DFT results

| formula | symmetry | system | theory | remark | result | observed |
|---|---|---|---|---|---|---|
| cubic CoSi (cobalt monosilicide) | P213 | isolated 1.77 nm thick (111) slab, 28-atomic-layer film with inequivalent surfaces, Co termination on top, cleaved 0.71 Å above the next Si plane, at 300 K, current parallel to [10-1], atomic-sphere projection | DFT (r2SCAN) | magnetic here, unlike the bulk, perhaps spuriously; functionals differ widely on its moments | proportion of the total ballistic conductance G_bal in atomic plane 19 from the top (a plane of cobalt) 12.3 %; proportion of the total ballistic conductance G_bal in atomic plane 20 from the top (a plane of silicon) 0.3 %; proportion of the total ballistic conductance G_bal in atomic plane 21 from the top (a plane of cobalt) 3.9 %; proportion of the total ballistic conductance G_bal in atomic plane 22 from the top (a plane of silicon) 0.9 %; proportion of the total ballistic conductance G_bal in atomic plane 23 from the top (a plane of cobalt) 12.0 %; proportion of the total ballistic conductance G_bal in atomic plane 24 from the top (a plane of silicon) 0.7 % | - |
| cubic Mo (molybdenum) | Im-3m | Ru_Mo-C_i pair, 108-site supercell, pair distance 1.92 Å, no shared host neighbors, C coordinated to 5 Mo | DFT (r2SCAN) | not checked against measurements | binding energy Eb (positive values indicate an attractive interaction) 0.482 eV | - |
| monoclinic hafnium(IV) oxide | P21/c | La–Cu complex (La_Hf–Cu_i), charge-state-specific ground-state geometry | DD-r2SCAN | not checked against measurements | lowest eigenvalue of the elastic dipole tensor in charge state +2, with the Fermi level at the VBM (positive for lattice expansion) 24.7 eV; intermediate principal value of the elastic dipole tensor (positive = expansive) for charge state +2, Fermi level at the VBM 29.9 eV; maximum eigenvalue of the elastic dipole tensor Pij for q = +2 and EF = E_VBM (positive = expansive) 33.7 eV | - |
| gas-phase dissociative electron attachment e⁻ + Y(iPr-fmd)3 → Y(iPr-fmd)2 + iPr-fmd⁻ | - | iPr-fmd: N,N'-diisopropylformamidinato | PBE0-D3(BJ)//ωB97X-D3(BJ) | not checked against measurements | thermodynamic threshold energy at 0 K 3.25 eV | - |
| Ge(110) with a monolayer of F (one on each outermost Ge atom) | - | etch step (*Ge)GeF3 + H2O(g) → *GeH + GeF3(OH)(g) (H2O breaking the last Ge-Ge back bond; once the site has reacted with 2 F2), computational cell spanning 1.36 nm² in the surface plane | HSE06-D3(BJ)//r2SCAN+rVV10 | not checked against measurements; may include the relief of strain in an etched pit; other bonds change too | ΣE(isolated products) − ΣE(isolated reactants) -0.14 eV; final-state energy relative to the separated reactants (products still adsorbed) -0.66 eV; desorption energy of the gas-phase product 0.52 eV | - |
| rutile SnO2 | P42/mnm | Y on Sn's site, charge +1, spin 1, about C2v symmetry, nucleus: Y with 6 O at 2.12 to 2.40 Å, part of the defect, 2.4 Å from the atom with the most spin | hybrid DFT (HSE06) | the isotropic part lacks core polarization | ⁸⁹Y hyperfine A-tensor eigenvalue of smallest magnitude 4.34 MHz; intermediate-magnitude principal component of A(⁸⁹Y) 4.40 MHz; ⁸⁹Y hyperfine A-tensor eigenvalue of largest magnitude 4.42 MHz | - |
| (0001) surface of β-Si3N4 bearing 6.0 NH2 and 6.0 NH per square nanometer | - | band of the twist of NH2 bonded to Hf and Si (mixed with the wag of NH2 bonded to Hf and Si; 2 modes per cell) at the reacting site before the step N-H* + N-HfCl3* → (N)2HfCl2* + HCl (earlier: HfCl4 binds at N-H and loses Cl as HCl), cell covering 1.5 square nanometres | r2SCAN+rVV10 | not checked against measurements | absolute IR intensity A per cell (E-field perpendicular to the surface) 14 km/mol | - |
| a-InGaZnO4 terminated by OH at an areal density of 6.9 nm⁻² | - | band of the bend of OH bonded to Ga and In (the lower in wavenumber of 2 such; one mode per cell) at the reacting site before the step O-AlCl2* + H2O → O-AlCl(OH)* + HCl (earlier: AlCl3 monomer binds at O-H and loses Cl as HCl), cell covering 1.2 square nanometres | r2SCAN+rVV10 | one small patch, and a learned potential made the glass | relative weight of the specified vibration in the band 74 % | - |
| cubic RhAl (rhodium aluminide) | Pm-3m | substitutional Sb on the Al site | RPBE on r2SCAN geometries | not checked against measurements | Sb impurity formation energy, referenced to bulk Sb and bulk Al 3.16 eV | - |
| (100)-oriented δ-ZnCl2 surface | - | reaction Zn(Me2amd)2* → Zn vacancy + Zn(Me2amd)2(g) (Me2amd = N,N'-dimethylacetamidinate) at a top Zn atom (originally bonded to 4 Cl), simulation cell with a 1.82 nm² cross-section parallel to the surface | ωB97M-V//r2SCAN+rVV10 | not checked against measurements; a state may be metastable | energy to desorb the etch product 2.82 eV | - |
| reaction [CH3][N]1[SiH2]2[N]([CH3])[C]12[CH3]* → cyclo[C(CH3)(NCH3)N(CH3)SiH2]* on Ni/Si-terminated NiSi(010) (axes b < a < c) | - | - | RPBE//rev-vdW-DF2 | not checked against measurements; a bond is so stretched that an adsorbate may be little more than its pieces | reaction energy at infinite separation of the adsorbed species 0.51 eV | - |
| gaseous Sc(SiCl3)Br2 | - | - | ωB97X-D3(BJ) | - | total dipole moment 1.27 D | - |
| hexagonal Hf (hafnium metal) | P63/mmc | bound vacancy–boron pair, exposed to B2H6 and H2 at 1 bar each, equilibrium vacancy population, compound formation suppressed | DFT (r2SCAN) | not checked against measurements; a site further from the vacancy may bind it more | log10 of the boron solubility (atoms per host atom) at 100 °C -19.1; log10 of the boron solubility (atoms per host atom) at 400 °C -8.0; log10 of the boron solubility (atoms per host atom) at 800 °C -2.7 | - |
| GaAs (gallium monoarsenide) | - | substitutional Mo on the Ga site, spin state with total moment 1 μB for defect charge 0 and 0 μB for defect charge -1 | HISS | the spin is unsure; this method missed its lab check | trap level Et − Ev (-1/0) 1.46 eV; trap depth Ec − Et (-1/0) 0.26 eV | GaAs (F-43m): defect level below the conduction band = 0.806 eV (for Mo, acceptor, substitutional, Ga site uncertain, luminescence) |
| alpha-quartz silicon(IV) oxide | P3221 | F–Ge complex (F_O–Ge_Si), charge-state-specific ground-state geometry | DFT (r2SCAN) | not checked against measurements | trap level Et − Ev (0/+1) 3.16 eV; pressure coefficient of the (+1/0) transition level relative to the valence band maximum 126 meV/GPa; pressure coefficient of the depth of the (+1/0) charge transition level below the conduction band edge -33 meV/GPa | - |
| EtOH adsorbed on hydroxylated α-Al2O3(0001), with 5.1 terminal OH and 5.1 bridging OH per nm² | - | not dissociated, surface concentration 0.73E14 cm-2 | r2SCAN+rVV10 | a bond of the surface opens | slab deformation energy 1.14 eV; adsorbate distortion energy 0.09 eV; interaction energy of the deformed adsorbate and surface -2.48 eV; nonlocal vdW term of the adsorption energy -0.33 eV | - |